Calculated properties

MACE-MPA-0 (machine-learned potential) predicts that Rh2Zr (space group Pnma) has a G_Hill of 58.72 GPa, a Hill-averaged Young's modulus of 160.3 GPa, an isotropic Poisson ratio (VRH) of 0.365, an aggregate compressional wave velocity V_P of 5.232 km/s, a polycrystalline transverse sound velocity of 2.415 km/s and an elastic-constant Debye temperature T_D of 319.2 K.

DFT-r2SCAN predicts that the InBa2O3Cl(100) surface (space group P4/nmm) (4.2 Å thin film) has an ionization potential of 5.20 eV.

HISS predicts that a nanosheet of ScClI2 (space group C2/m) (layer count 2) has an ionization potential of 7.32 eV.

DFT-PBEsol predicts that the neutral N interstitial (N_i) in CoMg (space group Fd-3m) (24-atom supercell) has a DOS near E_F (about ±0.4 eV) of 0.989 states/eV per atom, a spin polarization near the Fermi level of -48.35 % and a maximum spin magnetic moment on a single atom of 1.472 μ_B.

DFT-r2SCAN predicts that the AlNiPtMg(110) surface (space group F-43m) (8.5 Å thin film) has a mean nearest-neighbour distance of 2.541 Å, a slab thickness between the outermost nuclei of 6.997 Å and a minimum nearest-neighbour distance of 2.463 Å.

r²SCAN+SOC gives Pd6TaMg (space group P4/mmm) a DOS near E_F (about ±0.4 eV) of 0.488 states/eV per atom.

MS-PBEl predicts that a nanosheet of WTaS4 (space group Pmmn) (layer count 2) has a work function Φ of 5.87 eV.

DFT-HSE06 gives PbGe2Br6 (space group R-3m) a calculated largest gap near E_F of 2.862 eV and a calculated E_LUMO − E_HOMO of 2.862 eV.

DFT-r2SCAN gives rock-salt NbC (space group Fm-3m) a DOS near E_F (about ±0.4 eV) of 0.345 states/eV per atom.

r²SCAN+rVV10 predicts that AlZnCu4 (space group C2/m) (remark: doubtful) has a DOS near E_F (about ±0.4 eV) of 0.254 states/eV per atom.

DFT-r2SCAN predicts that a Ta-on-Zr substitution (TaZr) in ZrMgF6 (space group Fm-3m) (sublattice concentration 1/4) (remark: doubtful) has a maximum spin magnetic moment on a single atom of 0.539 μ_B.

DFT-r2SCAN gives a neutral Zr-on-Mg antisite defect (ZrMg) (next to 5 Au, 4 Mg and 4 Zr) in Au2ZrMg3 (space group Pmc21) (24-atom supercell) a DOS near E_F (about ±0.4 eV) of 0.542 states/eV per atom.

DFT-PBEsol gives a Cu-on-Ni substitution (CuNi) (4-fold site) in Ga2Ni4La2Ca (space group C2/m) (sublattice concentration 1/12) a substitution energy of 0.30 eV.

AM05 gives a Sb-on-Se substitution (SbSe) in AgMgSe2O6 (space group C2/m) (sublattice concentration 1/6) (remark: doubtful: it includes the strain energy of another functional's geometry) a substitution energy of -0.23 eV.

SCAN predicts that Ga2ScYO6 (space group P-3) has a calculated electronic band gap of 3.48 eV.

DFT-PBEsol predicts that a P-on-O substitution (PO) (site 3 of 3) in MoSr3O6 (space group P21/c) (sublattice concentration 1/24) (remark: doubtful: the moment doesn't fit the electron count, so bands are partly filled on this k-mesh) has a calculated largest gap near E_F of 0.723 eV and a calculated E_LUMO − E_HOMO of 0.000 eV.

optB86b-vdW gives a S-on-N substitution (SN) in MnSr3N3 (space group P63/m) (sublattice concentration 1/12) a DOS near E_F (about ±0.4 eV) of 0.500 states/eV per atom, a spin polarization near the Fermi level of 46.99 %, a total magnetic moment per cell of 6.181 μ_B and a maximum spin magnetic moment on a single atom of 1.689 μ_B.

DFT-PBEsol predicts that the Ir5Mo4V(110) surface (space group P4/mmm) (7.7 Å thin film) has a γ_surf of 3.50 J/m2.

DFT-r2SCAN gives NiHf2Si2 (space group C2/m) a ΔH_f of -0.90 eV atom⁻¹.

MACE-MPA-0 (machine-learned potential) predicts that a neutral missing Cu atom (VCu) in Sn2CuNi8Sb (space group Cm) (48-atom simulation cell, with respect to the elemental phases) has a defect formation energy of 0.44 eV.

DFT-PBEsol gives a neutral Sb-on-Rh antisite defect (SbRh) (site 2 of 2) in Rh2Sb (space group Pnma) (24-atom supercell) a DOS near E_F (about ±0.4 eV) of 0.567 states/eV per atom.

DFT-PBEsol predicts that the Mo3V2Ta3(010) surface (space group Immm) (4.5 Å thin film) has a work function Φ of 4.61 eV.

DFT (LDA) gives Al2GeSe (space group I-42d) a harmonic average of the effective mass of holes over crystal directions of 0.529 m_0.

DFT-HSE06 predicts that the AlIn3N3P(11-20) surface (space group P3m1) (8.9 Å thin film) has a calculated electronic band gap of 0.78 eV.

DFT-r2SCAN gives the (110) surface of ScIrBi (space group F-43m) (9.0 Å film) a work function Φ of 3.93 eV.

AM05 predicts that a Ti-on-Hf substitution (TiHf) in HfBiCuS4 (space group Imma) (sublattice concentration 1/4) (remark: doubtful: it includes the strain energy of another functional's geometry) has a substitution energy of 0.90 eV.

DFT-r2SCAN predicts that the ordered Hf0.5Ti0.5TaGe(100) surface (space group I4mm) (5.7 Å thin film) has a calculated electronic band gap of 0.00 eV.

DFT (LDA) predicts that Zn substituting for Mg (site 2 of 2) in beta-MgMoO4 (space group C2/m) (1 in 4) (remark: doubtful: it includes the strain energy of another functional's geometry) has a substitution energy of 3.18 eV.

DFT-HSE06 predicts that an Au-on-Cu substitution (AuCu) in SnCuBa (space group P63/mmc) (sublattice concentration 1/8) has a DOS near E_F (about ±0.4 eV) of 0.569 states/eV per atom.

DFT-PBEsol gives Fe13Ir3 (space group P4/mmm) a V/N of 11.9 Å³/atom.

DFT-PBEsol gives the GaRhLa2(010) surface (space group P21/m) (5.9 Å thin film) a DOS near E_F (about ±0.2 eV) of 0.842 states/eV per atom.

HSE12s predicts that a neutral missing Pd atom (VPd) in Ga8Pd4Y (space group C2/m) (26-atom supercell) has a DOS near E_F (about ±0.4 eV) of 0.269 states/eV per atom.